When the palladium nickel germanide PdNiGe (space group Pmn21, No. 31) is calculated with MACE-MPA-0 (machine-learned potential), the polycrystalline shear modulus in the Voigt-Reuss-Hill approximation is 25.82 GPa, the Young's modulus (Voigt–Reuss–Hill average) is 72.25 GPa, the Poisson's ratio (Voigt–Reuss–Hill average) is 0.399, the longitudinal acoustic velocity (polycrystalline average) is 4.011 km s⁻¹, the S-wave velocity of the polycrystalline material is 1.643 km s⁻¹ and the θ_D from elastic constants is 231.1 K.
When Co3Cu3Cd2N2 (space group P-4m2) is calculated with MACE-MPA-0 (machine-learned potential), the polycrystalline shear modulus in the Voigt-Reuss-Hill approximation is 45.94 GPa, the Young's modulus (Voigt–Reuss–Hill average) is 124.2 GPa, the elastic stiffness coefficient c11 is 204.2 GPa, the elastic stiffness coefficient c12 is 114.4 GPa, the elastic stiffness coefficient c13 is 113.3 GPa and the elastic stiffness coefficient c33 is 168.5 GPa.
We ran PBE on ZnSiO3 (space group C2/m) and found that its polycrystalline shear modulus in the Voigt-Reuss-Hill approximation is 59.69 GPa and its Young's modulus (Voigt–Reuss–Hill average) is 159.8 GPa.
When Cs2SnI6 (space group Fm-3m) is calculated with PBEsol+D3(BJ) (remark: doubtful: the run may have ended in a false, metastable or unconverged electronic or spin state), the polycrystalline shear modulus in the Voigt-Reuss-Hill approximation is 7.55 GPa, the Young's modulus (Voigt–Reuss–Hill average) is 20.50 GPa, the elastic stiffness coefficient c11 is 26.97 GPa, the elastic stiffness coefficient c12 is 22.53 GPa and the Poisson's ratio (Voigt–Reuss–Hill average) is 0.358.
We ran MACE-MPA-0 (machine-learned potential) on the cesium silver gallium chloride Cs2AgGaCl6 (space group P-3m1, No. 164) and found that its polycrystalline shear modulus in the Voigt-Reuss-Hill approximation is 3.99 GPa, its Young's modulus (Voigt–Reuss–Hill average) is 10.73 GPa, its elastic stiffness coefficient c11 is 19.14 GPa, its elastic stiffness coefficient c12 is 8.55 GPa, its elastic stiffness coefficient c13 is 3.70 GPa and its elastic stiffness coefficient c33 is 34.08 GPa.
When Cl3 H1 Rb4 (space group P4/mmm, No. 123) is calculated with PET-MAD-S 1.6 (machine-learned potential), the polycrystalline shear modulus in the Voigt-Reuss-Hill approximation is 9.22 GPa, the Young's modulus (Voigt–Reuss–Hill average) is 23.03 GPa, the elastic stiffness coefficient c11 is 27.01 GPa, the elastic stiffness coefficient c12 is 15.04 GPa, the elastic stiffness coefficient c13 is 4.07 GPa and the elastic stiffness coefficient c33 is 36.98 GPa.
We ran PET-OMAD-S (machine-learned potential) on Al2 B1 Ga1 N2 P2 (space group Pm, No. 6) and found that its polycrystalline shear modulus in the Voigt-Reuss-Hill approximation is 73.82 GPa, its Young's modulus (Voigt–Reuss–Hill average) is 187.9 GPa, its Γ-point frequency of the computational cell's topmost phonon branch is 824.5 cm-1, its excess enthalpy over a mechanical mixture of Pmc21 GaAlNP and Pmc21 BAlNP is 36.11 meV/atom, its Poisson's ratio (Voigt–Reuss–Hill average) is 0.273 and its empirically estimated Vickers hardness is 11.15 GPa.
When the magnesium iron boride MgFeB4 (space group P6/mmm, No. 191) is calculated with SevenNet-l3i5 (machine-learned potential), the polycrystalline shear modulus in the Voigt-Reuss-Hill approximation is 74.57 GPa, the Young's modulus (Voigt–Reuss–Hill average) is 202.5 GPa, the elastic stiffness coefficient c11 is 402.9 GPa, the elastic stiffness coefficient c12 is 140.0 GPa, the elastic stiffness coefficient c13 is 166.7 GPa and the elastic stiffness coefficient c33 is 381.9 GPa.
We ran MACE-MPA-0 (machine-learned potential) on ordered In0.25Ga0.25Al0.5P0.25As0.75 (space group Amm2, No. 38) and found that its polycrystalline shear modulus in the Voigt-Reuss-Hill approximation is 29.88 GPa, its Young's modulus (Voigt–Reuss–Hill average) is 78.37 GPa and its excess enthalpy over a mechanical mixture of Amm2 Ga2Al2PAs3 and Amm2 In2Al2PAs3 is 23.71 meV/atom.
When Ti2HfCN2 (space group I4/mmm) is calculated with PET-MAD-S 1.6 (machine-learned potential), the polycrystalline shear modulus in the Voigt-Reuss-Hill approximation is 161.3 GPa, the Young's modulus (Voigt–Reuss–Hill average) is 400.4 GPa, the elastic stiffness coefficient c11 is 452.1 GPa, the elastic stiffness coefficient c12 is 201.2 GPa, the elastic stiffness coefficient c13 is 107.8 GPa and the elastic stiffness coefficient c33 is 585.2 GPa.
When I1 Na3 S1 (space group Pm-3m, No. 221) is calculated with WC, the polycrystalline shear modulus in the Voigt-Reuss-Hill approximation is 12.39 GPa, the Young's modulus (Voigt–Reuss–Hill average) is 30.94 GPa, the elastic stiffness coefficient c11 is 47.94 GPa, the elastic stiffness coefficient c12 is 6.77 GPa and the elastic stiffness coefficient c44 is 8.71 GPa.
When the rubidium potassium tin oxide RbKSn2O3 (space group R-3m, No. 166) is calculated with MACE-MPA-0 (machine-learned potential), the polycrystalline shear modulus in the Voigt-Reuss-Hill approximation is 14.93 GPa, the Young's modulus (Voigt–Reuss–Hill average) is 36.69 GPa, the elastic stiffness coefficient c11 is 73.16 GPa, the elastic stiffness coefficient c12 is 17.90 GPa, the elastic stiffness coefficient c13 is 2.60 GPa and the elastic stiffness coefficient c33 is 32.17 GPa.
We ran PET-MAD-S 1.6 (machine-learned potential) on the cadmium copper germanide CdCuGe (space group Ima2, No. 46) and found that its polycrystalline shear modulus in the Voigt-Reuss-Hill approximation is 20.84 GPa and its Young's modulus (Voigt–Reuss–Hill average) is 57.99 GPa.
When ordered Hg0.25Zn0.75Te0.75Se0.25 (space group Cm, No. 8) is calculated with Stillinger-Weber (force field), the polycrystalline shear modulus in the Voigt-Reuss-Hill approximation is 21.40 GPa, the Young's modulus (Voigt–Reuss–Hill average) is 56.96 GPa, the Γ-point frequency of the computational cell's topmost phonon branch is 297.5 cm-1, the excess enthalpy over a mechanical mixture of Cm HgZn3Se4 and Cm HgZn3Te4 is 12.07 meV/atom, the Poisson's ratio (Voigt–Reuss–Hill average) is 0.331 and the longitudinal acoustic velocity (polycrystalline average) is 3.656 km s⁻¹.
We ran PET-OMAD-S (machine-learned potential) on Ge1 Pd3 Si3 Ti1 (space group Pm, No. 6) and found that its polycrystalline shear modulus in the Voigt-Reuss-Hill approximation is 47.85 GPa, its Young's modulus (Voigt–Reuss–Hill average) is 129.1 GPa and its Γ-point frequency of the computational cell's topmost phonon branch is 387.2 cm-1.
When Bi2 Nb1 O14 Sb1 Y4 (space group C2/m, No. 12) is calculated with SevenNet-l3i5+D3(BJ) (machine-learned potential), the polycrystalline shear modulus in the Voigt-Reuss-Hill approximation is 73.83 GPa, the Young's modulus (Voigt–Reuss–Hill average) is 190.4 GPa and the Γ-point frequency of the computational cell's topmost phonon branch is 882.2 cm-1.
We ran MACE-MPA-0 (machine-learned potential) on MgZnO2 (space group P3m1) and found that its polycrystalline shear modulus in the Voigt-Reuss-Hill approximation is 43.36 GPa, its Young's modulus (Voigt–Reuss–Hill average) is 116.7 GPa, its elastic stiffness coefficient c11 is 194.4 GPa, its elastic stiffness coefficient c12 is 106.6 GPa, its elastic stiffness coefficient c13 is 90.54 GPa and its elastic stiffness coefficient c33 is 174.0 GPa.
We ran MEAM (force field) on PdNi (space group P-3m1) and found that its polycrystalline shear modulus in the Voigt-Reuss-Hill approximation is 65.10 GPa, its Young's modulus (Voigt–Reuss–Hill average) is 174.9 GPa, its elastic stiffness coefficient c11 is 302.1 GPa, its elastic stiffness coefficient c12 is 159.7 GPa, its elastic stiffness coefficient c13 is 117.0 GPa and its elastic stiffness coefficient c33 is 291.6 GPa.
We ran SevenNet-0 (machine-learned potential) on ordered AlP0.5As0.5 (space group R3m, No. 160) and found that its polycrystalline shear modulus in the Voigt-Reuss-Hill approximation is 36.18 GPa, its Young's modulus (Voigt–Reuss–Hill average) is 94.72 GPa, its elastic stiffness coefficient c11 is 134.7 GPa, its elastic stiffness coefficient c12 is 57.53 GPa, its elastic stiffness coefficient c13 is 52.53 GPa and its elastic stiffness coefficient c33 is 149.9 GPa.
When Cd5 Hg1 Se3 Te3 (space group Cm, No. 8) is calculated with PBEsol, the polycrystalline shear modulus in the Voigt-Reuss-Hill approximation is 14.30 GPa, the Young's modulus (Voigt–Reuss–Hill average) is 38.88 GPa, the Poisson's ratio (Voigt–Reuss–Hill average) is 0.360, the longitudinal acoustic velocity (polycrystalline average) is 3.256 km s⁻¹, the S-wave velocity of the polycrystalline material is 1.523 km s⁻¹ and the θ_D from elastic constants is 162.4 K.
We ran PET-MAD-S 1.6 (machine-learned potential) on W2MoS9 (space group Cmmm) and found that its polycrystalline shear modulus in the Voigt-Reuss-Hill approximation is 37.64 GPa, its Young's modulus (Voigt–Reuss–Hill average) is 97.39 GPa and its Γ-point frequency of the computational cell's topmost phonon branch is 450.0 cm-1.
When the silver titanium germanide AgTiGe (space group P-62m, No. 189) is calculated with PET-OMat-S (machine-learned potential), the polycrystalline shear modulus in the Voigt-Reuss-Hill approximation is 41.22 GPa, the Young's modulus (Voigt–Reuss–Hill average) is 109.9 GPa, the elastic stiffness coefficient c11 is 158.5 GPa, the elastic stiffness coefficient c12 is 83.38 GPa, the elastic stiffness coefficient c13 is 95.37 GPa and the elastic stiffness coefficient c33 is 129.0 GPa.
When C1 Si1 Ti2 (space group Imm2, No. 44) is calculated with PET-OMAD-S (machine-learned potential), the polycrystalline shear modulus in the Voigt-Reuss-Hill approximation is 121.2 GPa, the Young's modulus (Voigt–Reuss–Hill average) is 298.9 GPa, the Poisson's ratio (Voigt–Reuss–Hill average) is 0.233, the longitudinal acoustic velocity (polycrystalline average) is 8.607 km s⁻¹, the S-wave velocity of the polycrystalline material is 5.078 km s⁻¹ and the θ_D from elastic constants is 731.8 K.
When ordered Ta0.5Nb0.5WSi4 (space group P-1, No. 2) is calculated with PET-MAD-S 1.6 (machine-learned potential), the polycrystalline shear modulus in the Voigt-Reuss-Hill approximation is 155.6 GPa, the Young's modulus (Voigt–Reuss–Hill average) is 359.0 GPa, the Γ-point frequency of the computational cell's topmost phonon branch is 386.6 cm-1, the excess enthalpy over a mechanical mixture of C2/m TaWSi4 and C2/m NbWSi4 is 0.732 meV/atom, the Poisson's ratio (Voigt–Reuss–Hill average) is 0.154 and the longitudinal acoustic velocity (polycrystalline average) is 6.630 km s⁻¹.
When Al1 B1 Ga2 P4 (space group P-42m, No. 111) is calculated with GFN1-xTB (tight binding), the polycrystalline shear modulus in the Voigt-Reuss-Hill approximation is 44.10 GPa, the Young's modulus (Voigt–Reuss–Hill average) is 112.3 GPa and the excess enthalpy over a mechanical mixture of P-43m AlGa3P4 and P-43m AlB3P4 is 90.60 meV/atom.
We ran MACE-MPA-0 (machine-learned potential) on ordered ZnTe0.25Se0.25S0.5 (space group P-42m, No. 111) and found that its polycrystalline shear modulus in the Voigt-Reuss-Hill approximation is 25.40 GPa, its Young's modulus (Voigt–Reuss–Hill average) is 66.21 GPa, its Γ-point frequency of the computational cell's topmost phonon branch is 257.4 cm-1, its excess enthalpy over a mechanical mixture of P-43m Zn4Te3Se and P-43m Zn4SeS3 is 42.38 meV/atom, its Poisson's ratio (Voigt–Reuss–Hill average) is 0.303 and its longitudinal acoustic velocity (polycrystalline average) is 4.370 km s⁻¹.
When the scandium indium gallium nitride Sc3InGa2N6 (space group C2/m, No. 12) is calculated with PBEsol, the polycrystalline shear modulus in the Voigt-Reuss-Hill approximation is 106.9 GPa, the Young's modulus (Voigt–Reuss–Hill average) is 274.1 GPa, the Γ-point frequency of the computational cell's topmost phonon branch is 635.9 cm-1, the excess enthalpy over a mechanical mixture of R-3m ScInN2 and R-3m ScGaN2 is 22.08 meV/atom, the Poisson's ratio (Voigt–Reuss–Hill average) is 0.282 and the longitudinal acoustic velocity (polycrystalline average) is 7.623 km s⁻¹.
When ordered Na0.25Li0.75CuO (space group Imm2, No. 44) is calculated with MACE-MPA-0 (machine-learned potential), the polycrystalline shear modulus in the Voigt-Reuss-Hill approximation is 27.78 GPa, the Young's modulus (Voigt–Reuss–Hill average) is 71.74 GPa, the Γ-point frequency of the computational cell's topmost phonon branch is 609.4 cm-1, the excess enthalpy over a mechanical mixture of I4/mmm LiCuO and I4/mmm NaCuO is 43.31 meV/atom, the Poisson's ratio (Voigt–Reuss–Hill average) is 0.291 and the longitudinal acoustic velocity (polycrystalline average) is 4.964 km s⁻¹.
When ordered Sc0.5In0.5N (space group P4/mmm, No. 123) is calculated with r2SCAN, the polycrystalline shear modulus in the Voigt-Reuss-Hill approximation is 126.7 GPa, the Young's modulus (Voigt–Reuss–Hill average) is 313.3 GPa, the elastic stiffness coefficient c11 is 395.3 GPa, the elastic stiffness coefficient c12 is 76.36 GPa and the elastic stiffness coefficient c13 is 131.8 GPa.
When Pb2SeS (space group P4/mmm) is calculated with PBE, the polycrystalline shear modulus in the Voigt-Reuss-Hill approximation is 27.87 GPa, the Young's modulus (Voigt–Reuss–Hill average) is 70.32 GPa, the excess enthalpy over a mechanical mixture of Fm-3m PbS and Fm-3m PbSe is 12.83 meV/atom, the Poisson's ratio (Voigt–Reuss–Hill average) is 0.262, the longitudinal acoustic velocity (polycrystalline average) is 3.369 km s⁻¹ and the S-wave velocity of the polycrystalline material is 1.915 km s⁻¹.
When Ca2F3Cl (space group R3m) is calculated with PET-MAD-S 1.6 (machine-learned potential), the polycrystalline shear modulus in the Voigt-Reuss-Hill approximation is 25.58 GPa, the Young's modulus (Voigt–Reuss–Hill average) is 65.97 GPa, the elastic stiffness coefficient c11 is 98.47 GPa, the elastic stiffness coefficient c12 is 37.81 GPa, the elastic stiffness coefficient c13 is 34.25 GPa and the elastic stiffness coefficient c33 is 68.91 GPa.
When the tantalum niobium phosphide TaNb5P6 (space group Imm2, No. 44) is calculated with PET-MAD-S 1.6 (machine-learned potential), the polycrystalline shear modulus in the Voigt-Reuss-Hill approximation is 99.20 GPa, the Young's modulus (Voigt–Reuss–Hill average) is 249.1 GPa, the Poisson's ratio (Voigt–Reuss–Hill average) is 0.255, the longitudinal acoustic velocity (polycrystalline average) is 6.468 km s⁻¹, the S-wave velocity of the polycrystalline material is 3.708 km s⁻¹ and the θ_D from elastic constants is 487.2 K.